{"compound": "(201)-oriented Fe7Ni3 surface", "space_group": "C2/m, #12", "method": "r²SCAN", "surface energy [J/m²]": 2.37}
{"compound": "RhSn", "space_group": "Pnma, #62", "method": "the RPA on formation and cohesion (on r2SCAN's orbitals)", "remark": "from white Sn", "formation energy by the RPA [eV per atom]": -0.54}